formula, symmetry, case, functional, remark, density of states within about 0.2 eV of the Fermi level [states/eV per atom]
AgSn4Se5 (110) surface, I4/m, 13.0-Å-thick slab, r2SCAN+D3(BJ)+SOC, -, 0.327
MgLaAgIn (110) surface, F-43m, 10.3-Å-thick slab, PBEsol, doubtful, 0.660